Simulation summary

Calculations on HgTiO3 in #148 with r2SCAN yield a net magnetization of 0.00 μB per atom.
Calculations on Mn4NiZnB4 in #25 with r2SCAN yield a net magnetization of 1.04 μB per atom.
With r²SCAN+rVV10, we obtain for Sr2PoTe4 in Cmmm a net magnetization of 0.00 μB per atom.
Calculations on tetragonal Mg2CoH5 with PBE yield a net magnetization of 0.00 μB per atom.
With r²SCAN+U, we obtain for Co2F5 in #8 (remark: the magnetic order is undecided) a net magnetization of 0.14 μB per atom.
Calculations on TlLuSCl2 in #62 with r²SCAN+rVV10 yield a net magnetization of 0.00 μB per atom.
With r²SCAN+U, we obtain for Sr4Mn4O11 in Cmmm a net magnetization of 0.74 μB per atom.
With r2SCAN, we obtain for MgNi2O2(BO3) in P2/m (remark: the magnetic order is undecided) a net magnetization of 0.11 μB per atom.
With r2SCAN, we obtain for PdTlPb2 in #123 a net magnetization of 0.00 μB per atom.
Calculations on KAgCl4 in I4/mcm with PBE yield a net magnetization of 0.00 μB per atom.
Calculations on Li2ScPd2As2 in #166 with r2SCAN yield a net magnetization of 0.00 μB per atom.
With r²SCAN+U+rVV10, we obtain for GaMoI2Br4 in #51 a net magnetization of 0.00 μB per atom.
With PBE, we obtain for Sm2MgGa2 in #127 (remark: 4f moments left out) a net magnetization of 0.00 μB per atom.
Calculations on Na2LiTaO4 in #15 with PBE yield a net magnetization of 0.00 μB per atom.
With r²SCAN+U, we obtain for RbLi2FeF6 in #148 (remark: the magnetic order is undecided) a net magnetization of 0.50 μB per atom.
Calculations on BaNi3FeO8 in C2/m with r²SCAN+U yield a net magnetization of 0.00 μB per atom.
With r2SCAN, we obtain for LaV2OF5 in Fdd2 a net magnetization of 0.00 μB per atom.
Calculations on Sr2HfReO6 in P21/c with r2SCAN yield a net magnetization of 0.20 μB per atom.
Calculations on (CNCl)4(CCl4) in #82 with r²SCAN+D4 yield a net magnetization of 0.00 μB per atom.
With r2SCAN, we obtain for CeCoNiAl in #186 a net magnetization of 0.00 μB per atom.
Calculations on GdLuCu2Se4 in #10 with r²SCAN+rVV10 yield a net magnetization of 0.00 μB per atom.
With r²SCAN+rVV10, we obtain for CsGeIBr2 in #123 a net magnetization of 0.00 μB per atom.
Calculations on NaTi2VO6 in #11 with r²SCAN+rVV10 yield a net magnetization of 0.00 μB per atom.
With r2SCAN, we obtain for PtHgGa in #129 a net magnetization of 0.00 μB per atom.